First-principles data

## AlMo$_2$Ru (#225), fixed RuCo$_2$Al cell
GGA-PBEsol results
average DOS within approximately ±0.2 eV of the Fermi level: 0.940 states/eV per atom
mean carrier speed at the Fermi energy: 4.392 10⁵ m/s
isotropically averaged Drude plasma energy: 7.139 eV
(ρλ)_avg over directions: 5.260 10⁻¹⁶ Ω m²

## AsGaIn$_2$P$_2$ (#164)
GGA-PBEsol results
average DOS within approximately ±0.2 eV of the Fermi level: 0.455 states/eV per atom

## GdRh3B (Pm-3m), -2.4% uniaxial strain along [001]
DFT-LDA results
average DOS within approximately ±0.2 eV of the Fermi level: 0.680 states/eV per atom
spin polarization near the Fermi level: 0.02 %
maximum local spin moment: 6.908 Bohr magnetons

## As$_2$BGa (#187)
rVV10 results
average DOS within approximately ±0.2 eV of the Fermi level: 0.114 states/eV per atom

## AlCoNbRu (#99), +1% strain applied along the [001] axis
GGA-PBEsol results
average DOS within approximately ±0.2 eV of the Fermi level: 0.753 states/eV per atom
mean carrier speed at the Fermi energy: 2.827 10⁵ m/s
strain energy E$_s$: 1.132 meV per atom
uniaxial stress (tension positive): 2.572 GPa

## MoS$_3$SeTi (#156), ε = -1.5% along [11-20], all other strain components zero
r²SCAN+rVV10 results
remark: doubtful: the average over energy may be far from the value at the Fermi level itself, and can even change the other way
average DOS within approximately ±0.2 eV of the Fermi level: 0.122 states/eV per atom

## LaInN2 (P4/mmm)
PBEsol+D3(BJ) results
average DOS within approximately ±0.2 eV of the Fermi level: 0.322 states/eV per atom
mean carrier speed at the Fermi energy: 3.100 10⁵ m/s

## Ga$_3$V (#223), at a pressure of 20 GPa
GGA-PBE results
remark: not the ground state
average DOS within approximately ±0.2 eV of the Fermi level: 0.781 states/eV per atom
spin polarization near the Fermi level: 59.95 %
maximum local spin moment: 0.385 Bohr magnetons

## BiSbTe3 (Cm), at 3 GPa
r²SCAN results
remark: doubtful
average DOS within approximately ±0.2 eV of the Fermi level: 0.082 states/eV per atom

## CHfN$_3$Ti$_3$ (#38)
WC results
average DOS within approximately ±0.2 eV of the Fermi level: 0.375 states/eV per atom

## Pt2SiGe (Pmc21)
r²SCAN results
average DOS within approximately ±0.2 eV of the Fermi level: 0.228 states/eV per atom

## Hf$_2$N$_4$TiZr (#10), +2% biaxial strain in (001), no Poisson relaxation
GGA-PBE results
average DOS within approximately ±0.2 eV of the Fermi level: 0.408 states/eV per atom
strain energy E$_s$: 16.02 meV per atom
half-trace of the in-plane stress tensor (compression negative): 11.07 GPa

## CoFeNi$_3$Pt$_3$ (#115)
revPBE results
average DOS within approximately ±0.2 eV of the Fermi level: 1.245 states/eV per atom
spin polarization near the Fermi level: -74.45 %
maximum local spin moment: 3.204 Bohr magnetons

## CHf$_2$N$_4$Zr$_3$ (#166), ε$_{biax}$ = -1% in the (0001) plane
GGA-PBEsol results
average DOS within approximately ±0.2 eV of the Fermi level: 0.314 states/eV per atom
strain energy E$_s$: 3.613 meV per atom
half-trace of the in-plane stress tensor (compression negative): -4.859 GPa

## A15 Nb3Pb (Pm-3n)
DFT-LDA results
remark: doubtful: the average over energy may be far from the value at the Fermi level itself, and can even change the other way
average DOS within approximately ±0.2 eV of the Fermi level: 1.418 states/eV per atom

## InTiAs2 (P3m1)
GGA-PBE results
average DOS within approximately ±0.2 eV of the Fermi level: 0.697 states/eV per atom
mean carrier speed at the Fermi energy: 1.830 10⁵ m/s
spin polarization near the Fermi level: 48.31 %
maximum local spin moment: 0.598 Bohr magnetons

## AlCr$_2$NbTe$_6$ (#146)
GGA-PBE results
average DOS within approximately ±0.2 eV of the Fermi level: 0.424 states/eV per atom
spin polarization near the Fermi level: -29.91 %
maximum local spin moment: 2.722 Bohr magnetons

## CSi$_2$Sn (#25)
optB88-vdW results
average DOS within approximately ±0.2 eV of the Fermi level: 0.267 states/eV per atom
mean carrier speed at the Fermi energy: 8.051 10⁵ m/s

## CsCl-type iron rhodium
r²SCAN results
average DOS within approximately ±0.2 eV of the Fermi level: 0.783 states/eV per atom
mean carrier speed at the Fermi energy: 3.244 10⁵ m/s
spin polarization near the Fermi level: -80.65 %
maximum local spin moment: 3.375 Bohr magnetons
observed: ordered moment 3.3 μB (CsCl type, for Fe, antiferromagnetic phase, neutron diffraction)

## AuCuIn2Sn4 (P-3m1), -2.4% biaxial strain in the (10-10) plane, other dimensions held
PBE+D3 results
average DOS within approximately ±0.2 eV of the Fermi level: 0.354 states/eV per atom

## TaPtTe4 (P2/m)
r²SCAN results
average DOS within approximately ±0.2 eV of the Fermi level: 0.580 states/eV per atom

## GeIn2S2Te2, sheet
GGA-PBEsol results
average DOS within approximately ±0.2 eV of the Fermi level: 0.231 states/eV per atom

## InGaBi2 (P4/mmm)
MS2 results
average DOS within approximately ±0.2 eV of the Fermi level: 0.546 states/eV per atom
mean carrier speed at the Fermi energy: 9.486 10⁵ m/s

## AgCoMo$_6$ (#200)
DFT-LDA results
average DOS within approximately ±0.2 eV of the Fermi level: 1.233 states/eV per atom
maximum local spin moment: 0.048 Bohr magnetons

## B1 silicon carbide
PBE+D3 results
average DOS within approximately ±0.2 eV of the Fermi level: 0.144 states/eV per atom
E − E(P63mc): 733.7 meV per atom

## antimony pentasulfide (#12)
PW91 results
average DOS within approximately ±0.2 eV of the Fermi level: 0.297 states/eV per atom

## SiSn (Pm)
r²SCAN results
remark: doubtful
average DOS within approximately ±0.2 eV of the Fermi level: 0.044 states/eV per atom

## LaCBr, sheet
GGA-PBE results
average DOS within approximately ±0.2 eV of the Fermi level: 0.343 states/eV per atom

## MoO$_6$Re (#99)
PBE+U results
average DOS within approximately ±0.2 eV of the Fermi level: 0.167 states/eV per atom

## Al$_2$Ti (#65), [010]–[100] shear strain: +5.4%
SCAN results
average DOS within approximately ±0.2 eV of the Fermi level: 0.396 states/eV per atom

## α-MnS (Fm-3m)
WC results
remark: not the ground state
average DOS within approximately ±0.2 eV of the Fermi level: 0.541 states/eV per atom
mean carrier speed at the Fermi energy: 5.518 10⁵ m/s
spin polarization near the Fermi level: -8.92 %
maximum local spin moment: 4.080 Bohr magnetons
observed: ordered moment 5 μB (α, for Mn, 4.2 K)

## hexagonal nickel antimonide
DFT-LDA results
average DOS within approximately ±0.2 eV of the Fermi level: 0.491 states/eV per atom
mean carrier speed at the Fermi energy: 6.837 10⁵ m/s